Compound & Space group & System & Method & Result & lab value \\
\hline
C14 Os$_{2}$Sc & - & Hf$_{Sc}$ defect, 1 out of 12 & r2SCAN & lattice constant a 5.170 Å; lattice constant c 8.563 Å; mean distance from the doped site to its 16 nearest neighbours 3.075 Å; change in volume per atom 0.008 % & - \\
titanium niobium oxide (TiNbO$_{4}$) & - & thin film exposing the (100) face, t$_{film}$ ≈ 10 Å, surface ∥ parent {110}_tet & PBEsol & lattice constant a 2.956 Å; lattice constant b 6.755 Å; mean distance to the nearest neighbour 1.914 Å; height between the outermost atoms 9.116 Å & - \\
tantalum niobium tungsten selenide (TaNbW$_{2}$Se$_{8}$) & Pmm2 & - & rev-vdW-DF2 & lattice constant a 3.373 Å; lattice constant b 12.95 Å; lattice constant c 5.849 Å & - \\
Ti-Cr-Co compound TiCrCo$_{4}$ & F$\bar{4}$3m & W$_{Ti}$ defect, 1 out of 4 & PBE & lattice constant a 6.597 Å; mean distance from the doped site to its 16 nearest neighbours 2.753 Å; change in volume per atom -0.881 % & - \\
rock-salt PbSe & - & - & PBE & lattice constant a 6.218 Å & a = 6.14 Å (rock salt, 298 K) \\
palladium cobalt silicide (PdCoSi$_{4}$) & P4/mmm & Cu$_{Co}$ defect, 25% Cu doping & PBE & lattice constant a 3.847 Å; lattice constant c 5.953 Å; mean distance from the doped site to its 8 nearest neighbours 2.425 Å; change in volume per atom 1.973 % & - \\
GeSb2Se2Te2 & R3m & Zn substituting for Sb (next to 6 Se), 1 in 8 & rVV10 & lattice constant a 4.183 Å; lattice constant c 40.91 Å; mean distance from the doped site to its 6 nearest neighbours 2.967 Å; change in volume per atom -1.424 % & - \\
ZnSiAsSb & R3m & - & PBEsol & lattice constant a 4.099 Å; lattice constant c 20.04 Å & - \\
PbSnSe2 & R-3m & Ag substituting for Pb, 1 in 7 & LDA & lattice constant a 4.187 Å; lattice constant c 20.61 Å; mean distance from the doped site to its 6 nearest neighbours 2.871 Å; change in volume per atom -1.978 % & - \\
CaCu5-type LaNi5 & P6/mmm & Pd substituting for Ni (8-fold site), 1 in 30 & PBEsol & lattice constant a 4.926 Å; lattice constant c 3.932 Å; mean distance from the doped site to its 8 nearest neighbours 2.539 Å; change in volume per atom 1.092 % & - \\
HfWN2 & P-6 & - & r2SCAN & lattice constant a 5.231 Å; lattice constant c 5.827 Å; density 14.08 g/cm³; mean distance to the nearest neighbour 2.091 Å; mean distance from Hf to its 3 nearest neighbours 2.166 Å & - \\
strontium copper phosphide (SrCuP) & P6$_{3}$/mmc & Ge$_{P}$ defect, 1 out of 8 & r2SCAN & lattice constant a 4.109 Å; lattice constant c 8.622 Å; mean distance from the doped site to its 3 nearest neighbours 2.425 Å; change in volume per atom 1.529 % & - \\
Al$_{5}$P$_{4}$As & I$\bar{4}$ & - & PBE & lattice constant a 8.782 Å; lattice constant c 5.555 Å; density 2.587 g/cm³; mean distance to the nearest neighbour 2.395 Å; shortest distance between two atoms 2.387 Å & - \\
barium zirconium tantalum oxide (Ba$_{2}$ZrTaO$_{6}$) & Cmmm & Na$_{Ba}$ defect, 1 out of 6 & r2SCAN & lattice constant a 5.842 Å; lattice constant b 5.844 Å; lattice constant c 8.273 Å; mean distance from the doped site to its 12 nearest neighbours 2.942 Å; change in volume per atom -1.335 % & - \\
Cu2InGaSe4 & I-4 & Ag substituting for Cu (site 1 of 2), 1 in 8 & PBE & lattice constant a 5.807 Å; lattice constant c 11.62 Å; mean distance from the doped site to its 4 nearest neighbours 2.618 Å; change in volume per atom 1.590 % & - \\
tantalum sulfide (TaS$_{2}$) & R$\bar{3}$m & - & PBE+D3(BJ) & lattice constant a 3.330 Å; lattice constant c 17.81 Å; density 7.141 g/cm³; mean distance to the nearest neighbour 2.467 Å; mean spacing of the layers 5.936 Å & TaS2 (phase not stated): density = 6.86 g/cm³ \\
rock-salt KF & - & - & PBEsol & lattice constant a 5.299 Å; density 2.593 g/cm³; mean distance to the nearest neighbour 2.650 Å; shortest distance between two atoms 2.650 Å & a = 5.348 Å (cubic NaCl), density = 2.48 g/cm³ (cubic, 298 K) \\
Cu-Al compound Cu$_{4}$Al & R$\bar{3}$m & - & PBEsol & lattice constant a 2.620 Å; lattice constant c 30.57 Å; density 7.709 g/cm³; mean distance to the nearest neighbour 2.526 Å; shortest distance between two atoms 2.510 Å & - \\
Nb$_{4}$Ta$_{2}$CN$_{2}$ & C2 & Pb$_{Nb}$ defect (site 1 of 2), 25% Pb doping & PBE & lattice constant a 5.553 Å; lattice constant b 9.519 Å; lattice constant c 5.004 Å; mean distance from the doped site to its 3 nearest neighbours 2.585 Å; change in volume per atom 7.107 % & - \\
Mg2TiGeO6 & R3 & Ta substituting for Ti, 1 in 4 & LDA & lattice constant a 5.012 Å; lattice constant c 13.63 Å; mean distance from the doped site to its 6 nearest neighbours 1.990 Å; change in volume per atom 1.714 % & - \\
hafnium titanium oxide (HfTi$_{3}$O$_{8}$) & C2/m & Ga$_{Ti}$ defect (site 2 of 2), 16.7% Ga doping & PBEsol & lattice constant a 9.282 Å; lattice constant b 6.028 Å; lattice constant c 4.658 Å; mean distance from the doped site to its 6 nearest neighbours 1.997 Å; change in volume per atom 0.227 % & - \\
cuprite-type Ag$_{2}$O & - & - & PBEsol & lattice constant a 4.716 Å & a = 4.74 Å (C3 (cuprite type), diffraction) \\
Zn5S3SeTe & Imm2 & - & PBE & lattice constant a 4.006 Å; lattice constant b 4.006 Å; lattice constant c 28.13 Å; density 4.631 g/cm³; mean distance to the nearest neighbour 2.420 Å; shortest distance between two atoms 2.386 Å & - \\
palladium nickel silicide (PdNiSi$_{2}$) & Pmn2$_{1}$ & In$_{Si}$ defect (site 2 of 2), 1 out of 16 & PBE & lattice constant a 3.399 Å; lattice constant b 5.498 Å; lattice constant c 5.994 Å; mean distance from the doped site to its 8 nearest neighbours 2.687 Å; change in volume per atom 2.110 % & - \\
Cs3SF & Pm-3m & - & PBE & lattice constant a 5.724 Å; density 3.983 g/cm³; mean distance to the nearest neighbour 3.099 Å; mean distance from S to its 12 nearest neighbours 4.047 Å & - \\
hafnium zirconium oxide (HfZrO$_{4}$) & Cmmm & - & r2SCAN & lattice constant a 6.842 Å; lattice constant b 6.858 Å; lattice constant c 3.232 Å & - \\
niningerite (MgS) & - & - & PBEsol & lattice constant a 5.178 Å; density 2.697 g/cm³; mean distance to the nearest neighbour 2.589 Å; mean distance from S to its 6 nearest neighbours 2.589 Å & a = 5.2 Å (cubic, 298 K), density = 2.68 g/cm³ (cubic, 298 K) \\
GaAs & P3m1 & - & PBEsol & lattice constant a 4.011 Å; lattice constant c 6.602 Å & - \\
hafnium titanium niobium nitride (Hf$_{2}$Ti$_{2}$NbN$_{5}$) & Imm2 & - & PBEsol & lattice constant a 3.087 Å; lattice constant b 4.380 Å; lattice constant c 15.47 Å & - \\
In$_{5}$PAs$_{4}$ & Cm & Ge$_{As}$ defect (site 1 of 4), 1 out of 12 & PBEsol & lattice constant a 7.419 Å; lattice constant b 4.286 Å; lattice constant c 17.62 Å; mean distance from the doped site to its 4 nearest neighbours 2.597 Å; change in volume per atom 0.016 % & - \\
Ba3In2O6 & I4/mmm & F substituting for O (next to 1 In), 16.7% F & PBEsol & lattice constant a 4.270 Å; lattice constant c 20.75 Å; mean distance from the doped site to its nearest neighbour 2.383 Å; change in volume per atom 0.707 % & - \\
Hf$_{4}$CN$_{2}$ & I4/mmm & - & LDA & lattice constant a 4.476 Å; lattice constant c 9.088 Å; density 13.76 g/cm³; mean distance to the nearest neighbour 2.210 Å; shortest distance between two atoms 2.171 Å & - \\